r2SCAN meta-GGA predicts that SrCoSc2S6 [Pnma, No. 62] has a magnetic moment per atom of 0.10 μ_B/atom.